Computed values

At the SevenNet-l3i5 (machine-learned potential) level, rhombohedral CaCuF6 in #148 (+1.6% biaxial strain in the (0001) plane) shows a strain energy E_s of 0.400 meV/atom and an avg. in-plane stress (+ = tension) of 0.287 GPa. According to MACE-MPA-0 (machine-learned potential), tetragonal aluminum monoxycarbide (Al2CO) in #115 (+1.5% biaxial strain in the (001) plane) has a strain energy E_s of 4.665 meV/atom and an avg. in-plane stress (+ = tension) of 4.357 GPa. According to PBEsol, monoclinic KBr2 in #12 (+4.5% biaxial strain in the (100) plane) has a strain energy E_s of 5.734 meV/atom and an avg. in-plane stress (+ = tension) of 0.494 GPa. According to BEEF-vdW, tetragonal hafnium monosulfide (HfS) in #109 (-3% biaxial strain in the (001) plane) has a strain energy E_s of 31.70 meV/atom and an avg. in-plane stress (+ = tension) of -10.05 GPa. According to PET-OMat-S+D3(BJ) (machine-learned potential), 1T-hafnium diselenide in #164 (-1% uniaxial strain along [0001]) has a strain energy E_s of 0.406 meV/atom and a uniaxial stress σ (positive in tension) of -0.553 GPa. According to PBEsol, tetragonal Cs2TlVSe4 in #121 (-2.25% uniaxial strain along [110], other dimensions held) has a strain energy E_s of 1.206 meV/atom and a uniaxial stress σ (positive in tension) of -0.515 GPa. According to PET-MAD-S 1.6 (machine-learned potential), tetragonal LiCuInAlTe4 in #82 (+1% uniaxial strain along [110]) has a strain energy E_s of 0.401 meV/atom and a uniaxial stress σ (positive in tension) of 0.443 GPa. According to CHGNet 0.3.0 (machine-learned potential), Ag in Fm-3m (+1.6% uniaxial strain along [111]) has a strain energy E_s of 0.947 meV/atom and a uniaxial stress σ (positive in tension) of 1.036 GPa.